With r²SCAN ΔSCF, we obtain for a Pt atom (bonded to 1 N at 2.04 Å and 7 Pt at 2.66 to 2.96 Å; bonded to the added N; in the electrode's outer plane) at interstitial N (1.2 Å outside the electrode's outer plane) in a stack of monoclinic HfO₂(010) sandwiched between Pt(111) electrodes (remark: atoms' shifts narrowly missed their lab check; one small model of the interface) a ΔBE (Pt 4f, same atom, with defect minus without) of 0.57 eV.